* orthorhombic YInF₆ (Amm2): r2SCAN+rVV10 electron effective mass 0.63 m_0
* Cu3Au/Cu(111) at −1% strain, 150 °C, 100 Pa: our DFT code (PBE) minimum exchange energy with the second layer 0.69 eV, O + H reaction barrier 0.83 eV, log10 of the cleaning time in s 2.73
* trigonal BaGePoO₆ (P312): HSE06 calculated Eg (direct) 3.24 eV
* strained Ru/Ir(111) (+1%) at T = 150 °C: VASP (RPBE) normalized first moment of the d-projected DOS -1.39 eV, minimum exchange energy with the second layer -0.54 eV, atop M–CO stretch frequency 477 cm-1, temperature at which desorption occurs 504 K
* tetragonal CsAlS₂ (I4̄2d): r2SCAN+rVV10 volume 27.9 Å³/atom
* cubic Sr₂NiMnO₆ (Fm3̄m): r2SCAN+U mass per unit volume 5.66 g/cc, energy above the convex hull of competing phases 107 meV/atom, density of states at the Fermi level 0.55 per eV per atom
* 3C-AlGaN₂ (thickness 20 µm, doping 1.4e16 cm⁻³): Band-to-band tunnelling model with HSE06 gap and PBE momentum matrix elements common logarithm of the tunnelling current at the onset of breakdown -15.2 A/cm²
* tetragonal TlGaCl₄ (I4̄2m): r2SCAN+rVV10 electron effective mass 2.89 m_0
* tetragonal Li₂RaBaH₆ (P4/mmm): HSE06 calculated Eg (direct) 3.84 eV
* cubic Li₂PdAu (110) (Fm3̄m): r2SCAN work function Φ 3.74 eV
* L12 La₃In: r2SCAN (remark: the magnetic order is undecided) magnetization M 0.24 Bohr magnetons per atom
* TaS2 (P63/mmc), no spin: r2SCAN mass per unit volume 6.66 g/cc, cohesive energy 5.82 eV/atom, density of states at the Fermi level 0.769 per eV per atom; vs expt.: TaS2 (hexagonal, P63/mmc): density = 6.86 g/cm³; TaS2 (phase not stated): cohesive energy = 5.87 eV per atom
* tetragonal SrSm₂Al₂O₇ (I4/mmm): HSE06 (remark: 4f levels left out) calculated VBM–CBM gap 5.09 eV
* TiN metal gate on 2.1 nm HfO₂ over 0.5 nm SiO₂ (cap plane: 1 Y, oxygen plane: 3 N, contact plane: 4 Mo): PBEsol interface line-up with HSE06 oxide band edges effective work function φ_eff 4.74 eV
* 10^20.3 cm⁻³ P-doped ZnTe from growth at 1000 °C and anion share 0.15: VASP (PBEsol with hybrid band edges) log10 of the hole concentration in cm⁻³ 20.01, log₁₀ of the concentration of compensating charges in cm⁻³ 19.93, supersaturation in energy terms 0.380 eV
* orthorhombic Mg₂SnSe₄ (Pnma): r2SCAN+rVV10 magnetization M 0.00 Bohr magnetons per atom
* cubic ZrAu₂Zn (100) (Fm3̄m): r2SCAN surface energy per unit area 1.69 J/m²
* tetragonal BaZrRh₅As₂ (001) (P4/mmm), same facet, different termination: PBE surface energy per unit area 0.79 J/m²
* La2GdAcO6 (Pm), U: 5, valence: 3: r2SCAN+U, with Gd³⁺ and U = 5 eV r2SCAN+U bandgap with 4f electrons treated as valence 4.11 eV
* rhombohedral LaAgO₂ (R3̄m): BEEF-vdW volume 20.1 Å³/atom
* orthorhombic Tm₃Cu₄Si₄ (121) (Immm): r2SCAN (remark: on (121), nearest to Cu and Si) energy of dissociatively adsorbed NH₃ with adjacent fragments, using the r²SCAN functional -1.24 eV
* 10^16.95 cm⁻³ Be-doped GaAs from growth at 900 °C and anion share 0.4: VASP (PBEsol with hybrid band edges) log10 of the hole concentration in cm⁻³ 16.93, log₁₀ of the concentration of compensating charges in cm⁻³ 14.17, log₁₀(solubility/cm⁻³) 20.05, supersaturation in energy terms -1.39 eV
* trigonal BaBi₂O₆ (P3̄1m): optB86b-vdW magnetization M 0.00 Bohr magnetons per atom
* tetragonal CdBeF₄ (I4₁/amd): HSE06 calculated VBM–CBM gap 7.39 eV